Q: What does r2SCAN+U give for monoclinic MnAc$_{2}$NaO$_{6}$ (#14)?
A: The Mn 3d orbital occupancy per atom is 4.8, the normalized first moment of the occupied Mn 3d projected density of states about E$_{F}$ is -3.47 eV, the Ac 6d orbital occupancy per atom is 1.1, the normalized first moment of the occupied Ac 6d projected density of states about E$_{F}$ is -2.24 eV, the Ac 5f orbital occupancy per atom is 0.4 and the normalized first moment of the occupied Ac 5f projected density of states about E$_{F}$ is -1.81 eV.

Task: estimate the r2SCAN+rVV10 result for orthorhombic BiPtLa$_{3}$ (#63).
Answer: Bi 6s orbital occupancy per atom 1.6, normalized first moment of the occupied Bi 6s projected density of states about E$_{F}$ -10.76 eV, Bi 6p orbital occupancy per atom 3.6 and normalized first moment of the occupied Bi 6p projected density of states about E$_{F}$ -2.29 eV